Calculated properties

With optB88-vdW, we obtain for GeB in Iba2 (keeping the GeC lattice) a density of states within about 0.2 eV of the Fermi level of 0.301 states/eV per atom.
Calculations on copper gallium oxide in I-42d with r²SCAN yield a density of states within about 0.2 eV of the Fermi level of 0.516 states/eV per atom and an energy relative to the P63/mmc structure of 176.5 meV/atom.